{"formula": "AlGa3P3As", "sg": "Amm2, #38", "xc": "GGA-PBEsol", "average bond length from Al to its 4 closest atoms [angstrom]": 2.384}
{"formula": "In8AlGaP6As4", "sg": "P1", "xc": "GGA-PBE", "average bond length from Al to its 4 closest atoms [angstrom]": 2.465}
{"formula": "Al3GaPSb3", "sg": "Amm2, #38", "xc": "GGA-PBEsol", "average bond length from Al to its 4 closest atoms [angstrom]": 2.599}
{"formula": "GaAlInP2As", "sg": "Cm, #8", "xc": "r²SCAN", "average bond length from Al to its 4 closest atoms [angstrom]": 2.419, "average bond length from In to its 4 closest atoms [angstrom]": 2.552}
{"formula": "InGaScAlO6", "sg": "Cm", "xc": "GGA-PBE", "average bond length from Al to its 4 closest atoms [angstrom]": 1.933, "average bond length from Sc to its 4 closest atoms [angstrom]": 1.973}
{"formula": "AlIn2N3", "sg": "Cmc21, #36", "xc": "GGA-PBE", "average bond length from Al to its 4 closest atoms [angstrom]": 1.913}
{"formula": "Mg2AlInP2O10", "sg": "P21, #4", "xc": "GGA-PBEsol", "average bond length from Al to its 4 closest atoms [angstrom]": 1.761, "average bond length from In to its 4 closest atoms [angstrom]": 2.022}
{"formula": "In2GaSc2AlN6", "sg": "Cm, #8", "xc": "GGA-PBE", "average bond length from Al to its 4 closest atoms [angstrom]": 1.924, "average bond length from Sc to its 4 closest atoms [angstrom]": 2.122}
{"formula": "AlGaSb2", "sg": "Cm, #8", "xc": "GGA-PBEsol", "average bond length from Al to its 4 closest atoms [angstrom]": 2.665}
{"formula": "In4AlGaAs4Sb2", "sg": "C2", "xc": "GGA-PBEsol", "average bond length from Al to its 4 closest atoms [angstrom]": 2.581, "average bond length from Ga to its 4 closest atoms [angstrom]": 2.581}
{"formula": "AlIn3P2As2", "sg": "Fmm2, #42", "xc": "GGA-PBEsol", "average bond length from Al to its 4 closest atoms [angstrom]": 2.422}
{"formula": "ScAlO3", "sg": "C2/m, #12", "xc": "GGA-PBEsol", "average bond length from Al to its 4 closest atoms [angstrom]": 1.787}
{"formula": "AlIn7Ga4As12", "sg": "P1, #1", "xc": "GGA-PBE", "average bond length from Al to its 4 closest atoms [angstrom]": 2.518}
{"formula": "Al2In2PAs2Sb", "sg": "Pmm2, #25", "xc": "GGA-PBE", "average bond length from Al to its 4 closest atoms [angstrom]": 2.536}
{"formula": "AlInGa6N8", "sg": "P1", "xc": "r²SCAN", "average bond length from Al to its 4 closest atoms [angstrom]": 1.899}
{"formula": "In2Al3As4Sb", "sg": "Cm, #8", "xc": "r²SCAN", "average bond length from Al to its 4 closest atoms [angstrom]": 2.519}
{"formula": "Al3GaN4", "sg": "Pm", "xc": "GGA-PBE", "average bond length from Al to its 4 closest atoms [angstrom]": 1.908}
{"formula": "Ga2AlIn3P4As2", "sg": "Cm", "xc": "r²SCAN", "average bond length from Al to its 4 closest atoms [angstrom]": 2.419, "average bond length from In to its 4 closest atoms [angstrom]": 2.564}
{"formula": "Al3GaP3As", "sg": "Amm2", "xc": "GGA-PBEsol", "average bond length from Al to its 4 closest atoms [angstrom]": 2.390}
{"formula": "GaSc2AlB2N6", "sg": "Cm, #8", "xc": "GGA-PBE", "average bond length from Al to its 4 closest atoms [angstrom]": 1.919, "average bond length from Sc to its 4 closest atoms [angstrom]": 2.094}
{"formula": "AlGa2P3", "sg": "Cmc21, #36", "xc": "GGA-PBE", "average bond length from Al to its 4 closest atoms [angstrom]": 2.380}
{"formula": "Al2In3GaN6", "sg": "Cm, #8", "xc": "GGA-PBEsol", "average bond length from Al to its 4 closest atoms [angstrom]": 1.916, "average bond length from In to its 4 closest atoms [angstrom]": 2.155}
{"formula": "Al2Ga2P3As", "sg": "Amm2, #38", "xc": "GGA-PBEsol", "average bond length from Al to its 4 closest atoms [angstrom]": 2.387}
{"formula": "ScAl3O6", "sg": "Cm", "xc": "r²SCAN", "average bond length from Al to its 4 closest atoms [angstrom]": 1.876}
{"formula": "AlIn2As3", "sg": "Cmc21, #36", "xc": "GGA-PBEsol", "average bond length from Al to its 4 closest atoms [angstrom]": 2.460}
{"formula": "AlInGa6Sb6As2", "sg": "Imm2, #44", "xc": "r²SCAN", "average bond length from Al to its 4 closest atoms [angstrom]": 2.630}
{"formula": "β-AlGaO3", "sg": "C2/m", "xc": "GGA-PBE", "average bond length from Al to its 4 closest atoms [angstrom]": 1.787}
{"formula": "Al4In4Sb7As", "sg": "Fmm2, #42", "xc": "GGA-PBEsol", "average bond length from Al to its 4 closest atoms [angstrom]": 2.661}
{"formula": "ScAl2InO6", "sg": "Cm", "xc": "r²SCAN", "average bond length from Al to its 4 closest atoms [angstrom]": 1.864, "average bond length from In to its 4 closest atoms [angstrom]": 2.115}
{"formula": "MgAlPO5", "sg": "P21/c, #14", "xc": "GGA-PBEsol", "average bond length from Al to its 4 closest atoms [angstrom]": 1.754}
{"formula": "Al5InGa2Te3Se5", "sg": "Pm", "xc": "r2SCAN+D3(BJ)", "average bond length from Al to its 4 closest atoms [angstrom]": 2.542}
{"formula": "InGaScAl3N6", "sg": "Cm, #8", "xc": "GGA-PBEsol", "average bond length from Al to its 4 closest atoms [angstrom]": 1.913, "average bond length from Sc to its 4 closest atoms [angstrom]": 2.081}